DFT results

| Compound | Space group | System | Method | Remark | Result |
|---|---|---|---|---|---|
| Ti8AlC4 | I4/m | - | r2SCAN meta-GGA | - | density 4.36 g/cm³; energy above competing phases 34 meV/atom; cohesive energy 6.25 eV/atom; states at Fermi level 0.59 per eV per atom |
| (100) GdMnAl₄ surface | No. 63 | - | r2SCAN meta-GGA | - | work function 3.98 eV |
| (001) BeIn₂Se₄ surface | No. 121 | - | r²SCAN+rVV10 | - | surface energy 0.57 J/m² |
| GaSe2 | P-1 | - | HSE06+D3 | - | energy of formation -0.49 eV per atom |
| SrYScTe₄ | No. 62 | - | HSE06+D3 | - | energy of formation -1.72 eV per atom |
| (101) Ca₂MgCu₂ surface | No. 15 | - | r2SCAN meta-GGA | - | work function 3.24 eV |
| HfNb2C3 | Immm | - | r2SCAN meta-GGA | - | density 9.54 g/cm³; energy above competing phases 6 meV/atom; cohesive energy 7.81 eV/atom; states at Fermi level 0.29 per eV per atom |
| Ta₂NbTe₆ | No. 12 | - | r²SCAN+rVV10 | - | density 8.42 g/cm³; energy above competing phases -5 meV/atom; cohesive energy 4.75 eV/atom; states at Fermi level 0.36 per eV per atom |
| Ag4TeS5 | I4/m | - | HSE06 hybrid DFT | - | computed band gap 0.00 eV |
| PtBe₇Sn₈As₁₆ | No. 82 | - | r²SCANh | - | computed band gap 0.00 eV |
| Ag₂MgSnSeS₃ | No. 8 | - | r²SCAN+rVV10 | - | net moment 0.00 μB per atom |
| (401̄) indium niobate surface | No. 12 | - | r2SCAN meta-GGA | - | surface energy 0.81 J/m² |
| K2AsP2 | Fddd | - | optB86b-vdW | - | density 2.47 g/cm³; energy above competing phases 16 meV/atom |
| trithiazyl trifluoride | No. 148 | C dopant on a N site (C_N) | r²SCAN+rVV10, against HSE06's band edges | - | defect's deepest level, from the nearer band edge 2.08 eV; defect's donor level, below the conduction-band bottom 3.47 eV; defect's acceptor level, above the valence-band top 3.38 eV; defect's classical barrier to capture 1.90 eV; peak energy of the acceptor's emission 2.54 eV |
| ScCo | No. 221 | - | r2SCAN meta-GGA | with most of the surface rearranged | elongation of the equilibrium shape 1; flatness of the equilibrium shape 1; mean surface energy of the equilibrium shape 1.999 J/m²; formation energy of a 5 nm particle -0.059 eV per atom; sphericity of the equilibrium shape 0.98 |
| V₄MoMn | No. 123 | - | r2SCAN meta-GGA | - | largest atomic moment 2.11 μB; magnetisation 0.00 T; size of the spin polarisation at Fermi level 0.00 % |